Computed values

r²SCAN+U predicts that a randomly substituted solid solution of CaV₀.₆₂₅Zr₀.₃₇₅O₃ (#62) has a mean sizes of spin moments in atomic spheres (V) of 0.77 μB.